First-principles data

crystal & space group & method & result \\
\hline
trigonal Ti4B2N3 & P-3m1 & DFT (r2SCAN) & volume per atom 9.2 Å^3/atom \\
rhombohedral barium bismuth oxide BaBi2O4 & R-3m & r2SCAN with the gap of HSE06, with independent particles & thin-film extinction coefficient (k) at λ = 193 nm 1.03; index of refraction of the film at 193 nm 2.08 \\
trigonal W2Se3S & P3m1 & r2SCAN+rVV10 & volume per atom 20.0 Å^3/atom \\
cubic W3Mn intermetallic & Fm-3m & Meep, on r2SCAN+rVV10 & polarization extinction ratio (PER) of the wire grid at 365 nm 39.3 dB; TM transmittance of the wire-grid polarizer at 365 nm 64 % \\